[HSE06 ΔSCF on r2SCAN+rVV10 geometries] fluorinated wurtzite-phase ZnO(10-10) carrying 11.9 F/nm², surface Zn atom (bonded to 3 F and O, and to O of the adsorbate; 1.3 Å below the adsorbate-free surface's top heavy atom) beside intact adsorbed acetic acid, surface coverage 0.75 nm⁻² (remark: its lab check passed, but had no case like this; the surface is metastable, as it has a lower form): Zn 2p3/2 chemical shift referenced to the substrate's own Zn 2p3/2 line = 0.49 eV
[HSE06 ΔSCF on r2SCAN+rVV10 geometries] bare (010) face of beta-Ga2O3, Zn atom (in C2H5Zn; bonded to C, and to 2 O and Ga of the surface) of reacted ZnEt2 (split into C2H5Zn (on Ga and O) and C2H5 (on Ga)), surface coverage 0.73 nm⁻² (remark: not checked against measurements; the surface is metastable, as it has a lower form; other products may be lower): Zn 2p3/2 core-level binding-energy shift relative to Zn with 2 C neighbours in gaseous DEZ = 0.31 eV
[HSE06 ΔSCF on r2SCAN+rVV10 geometries] InP(110) (clean surface), Zn atom (in C2H5Zn; bonded to C, and to P of the surface) of the adsorbed product of the step ZnEt2 → ZnEt* + Et*, surface coverage 0.68 nm⁻² (remark: not checked against measurements; the product may have lower forms): Zn 2p3/2 core-level binding-energy shift relative to Zn with 2 C neighbours in gaseous DEZ = -0.89 eV
[r2SCAN ΔSCF on r2SCAN+rVV10 geometries] AlN(10-10) slab with each top Al terminated by a single NH2 and each top N by a single H, Zn atom (in C2H5Zn; bonded to C, and to 2 N of the surface) of the adsorbed product of the step N-H* + ZnEt2 → N-ZnEt* + C2H6, surface coverage 1.08 nm⁻² (remark: not checked against measurements; the product may have lower forms): Zn 2p3/2 core-level binding-energy shift relative to Zn with 2 C neighbours in gaseous DEZ = -2.32 eV, initial-state part of the Zn 2p3/2 shift (relative to Zn bonded to 2 C in gaseous ZnEt2) = -0.97 eV, final-state (screening) part of the Zn 2p3/2 shift (relative to Zn bonded to 2 C in gaseous ZnEt2) = -1.35 eV
[r2SCAN ΔSCF on r2SCAN+rVV10 geometries] bare zinc-blende ZnS(110), surface Zn atom (bonded to 3 S, and to Cl of the adsorbate; 0.3 Å below the adsorbate-free surface's top heavy atom) beside intact adsorbed SiMe3Cl, surface coverage 0.82 nm⁻² (remark: its lab check passed, but had no case like this): Zn 2p3/2 chemical shift referenced to the substrate's own Zn 2p3/2 line = 0.06 eV, ΔBE_initial(Zn 2p3/2) vs. substrate peak = -0.19 eV, final-state (screening) contribution to the Zn 2p3/2 binding energy shift from the substrate line = 0.25 eV
[HSE06 ΔSCF on r2SCAN+rVV10 geometries] amorphous SiO2 with 4.1 OH per nm², Zn atom (bonded to 2 O of the surface) of the adsorbed product of the step O-H* + O-Zn(OH)* → (O)2Zn* + H2O (earlier: ZnMe2 binds at O-H and loses Me as CH4, then H2O replaces the grafted group's Me with OH, releasing CH4), coverage 0.69 per nm² (remark: not checked against measurements; one small patch, and a learned potential made the glass; the surface is metastable, as it has a lower form; the product may have lower forms): core-level Zn 2p3/2 binding-energy shift (relative to Zn bonded to 2 C in gaseous ZnMe2) = 0.47 eV